First-principles data

At the r²SCAN+rVV10 level, the reaction MoO2Cl2 → MoO2Cl2* (between the inhibitors) at a full inhibitor layer of p-toluidine (bound by toluidine → C7H8N* + ½ H2; 5.6 per nm²), less one molecule per cell, on bare TiN(100) (1.78 nm² cell) (remark: not checked against measurements) shows an adsorbed-product state energy with respect to the isolated reactants of -2.84 eV.
According to transition-state theory on ωB97M-V//r²SCAN+rVV10, the reaction Ru(tmm)(CO)3 → Ru(tmm)(CO)2* + CO (Ru(tmm)(CO)3 = tricarbonyl(trimethylenemethane)ruthenium) at a full inhibitor layer of (tert-butyl)(dimethylamino)dimethylsilane (bound by SiMe2(tBu)(NMe2) + H* → SiC6H15* + C2H7N; 0.7 per nm²) on methylated amorphous SiO₂ with 2.8 Si-CH₃/nm² and 1.4 OH/nm² (model of SiOCH) (surface cell area 1.45 nm², p = 10 Pa) (remark: not checked against measurements; a spectator ligand has slipped on or left its metal; from a constrained structure, not a true saddle; one patch of a glass that a learned potential made; the constraint may raise the top; the slab may have a lower form; the true top may be higher; with estimated vibrations) has a log10(net TOF / s⁻¹) at 150 °C, without competing reactions of -19.4, a log10(net TOF / s⁻¹) at 250 °C, without competing reactions of -15.8 and a log10(net TOF / s⁻¹) at 350 °C, without competing reactions of -13.3.
According to transition-state theory on optB88-vdW//r²SCAN+rVV10, the reaction HfCpCl3 → Hf(C5H5)Cl2* + Cl* (HfCpCl3 = trichloro(cyclopentadienyl)hafnium) at a full inhibitor layer of bis(dimethylamino)dimethylsilane (bound by SiMe2(NMe2)2 → SiC6H17N2* + ½ H2; 1.9 per nm²) on clean Ru(0001) (surface cell area 1.57 nm², p = 10 Pa) (remark: not checked against measurements; from a constrained structure, not a true saddle; the inhibitors move aside, over an unknown barrier; the top may be a constrained point on the way into the layer; with estimated vibrations) has a log10(net TOF / s⁻¹) at 150 °C, without competing reactions of -9.6, a log10(net TOF / s⁻¹) at 250 °C, without competing reactions of -8.1 and a log10(net TOF / s⁻¹) at 350 °C, without competing reactions of -7.3.
At the transition-state theory on r²SCAN+rVV10 level, the reaction F* + Hf(MeCp)2Me(OMe) → OMe* + Hf(MeCp)2MeF (Hf(MeCp)2Me(OMe) = methoxo(methyl)bis(methylcyclopentadienyl)hafnium) on amorphous Al₂O₃ surface with 7.2 F atoms per nm² (surface cell area 2.22 nm², p = 10 Pa) (remark: this method missed its lab check on sticking probabilities; a higher saddle may lie on the way; one patch of a glass that a learned potential made; the slab has a lower form) shows a log10(net TOF / s⁻¹) at 150 °C, without competing reactions of -3.4, a log10(net TOF / s⁻¹) at 250 °C, without competing reactions of 0.8, a log10(net TOF / s⁻¹) at 350 °C, without competing reactions of 2.5 and a log10(net TOF / s⁻¹) at 450 °C, without competing reactions of 1.9.
According to transition-state theory on optB88-vdW//r²SCAN+rVV10, the reaction [C4H7O]* + MoF6 → F* + [C4H7O]MoF5* at a full inhibitor layer of butanal (bound by butanal → C4H7O* + ½ H2; 4.0 per nm²) on clean W(110) (surface cell area 1.48 nm², p = 10 Pa) (remark: not checked against measurements; from a constrained structure, not a true saddle; the adsorbed precursor is ionized, so this holds only at about one per cell; the top may be a constrained point on the way into the layer; with estimated vibrations) has an Arrhenius activation energy of the surface reaction starting from the adsorbed state at 400 °C of 0.74 eV, a log10 of the first-order rate constant for reaction of the adsorbed species, in s⁻¹, at 400 °C of 6.5 and a log10 of forward reaction events per site per second at 400 °C, disregarding the reverse reaction of 2.8.
According to transition-state theory on HSE06-D3(BJ)//r²SCAN+rVV10, GaCl3 adsorbed on a full inhibitor layer of aniline (bound by aniline + OH* → C6H6N* + H2O; 4.2 per nm²) on amorphous HfO₂ surface with an OH density of 6.7 nm⁻² (surface cell area 1.19 nm², p = 10 Pa) (remark: not checked against measurements; one patch of a glass that a learned potential made; with estimated vibrations) has a log10 θ_mol,eq (fractional, non-reactive) at 250 °C of -3.5.
According to transition-state theory on r²SCAN+rVV10, the reaction RuO4 → RuO4* (between the inhibitors) at a full inhibitor layer of butyltrihydroxysilane (bound by Si(nBu)(OH)3 → SiC4H11O3* + ½ H2; 5.4 per nm²), less one molecule per cell, on clean Cu(111) (surface cell area 1.48 nm², p = 10 Pa) (remark: not checked against measurements; from a constrained structure, not a true saddle; the inhibitors move aside, over an unknown barrier; the reference layer relaxed to a lower form; the top may be a constrained point on the way into the layer; with estimated vibrations) has an Arrhenius activation energy of the surface reaction starting from the adsorbed state at 250 °C of 0.23 eV, a log10 A (s⁻¹), reaction from the adsorbed state, 250 °C of 11.9, a log10 of the first-order rate constant for reaction of the adsorbed species, in s⁻¹, at 250 °C of 9.6, a log10(k_−1/s⁻¹) for the reverse step at 250 °C of -3.2 and a base-10 logarithm of the reactive sticking coefficient, 250 °C of 0.0.